First-principles data

At the hybrid DFT (HSE06) level, trigonal GeMn2F6 in P-31m shows a maximum spin magnetic moment on a single atom of 4.645 Bohr magnetons.